First-principles data

[transition-state theory on optB88-vdW//r2SCAN+rVV10 (no better than guessing on published processes)] clean Mo(110) surface versus an a-InGaZnO4 surface with 6.9 OH groups per nm², initial uptake of MoO2Cl2 after the inhibitor aniline (100 Pa; a layer with a one-molecule gap in each cell wherever it stays), precursor pressure at the surface 10 Pa (remark: r2SCAN+rVV10 missed its lab check on sticking probabilities; first steps on ideal surfaces, not a film's selectivity; one patch of a glass that a learned potential made; the limits are for a further step that takes 1 s or no time; the slab has a lower form; this approach missed its lab check on selectivity; uptake on Mo(110) may be too high): lower limit of log10 of the uptake rate on Mo(110) over that on InGaZnO4 (250 °C) = 3.7, upper limit of log10 of the uptake rate on Mo(110) over that on InGaZnO4 (250 °C) = 12.4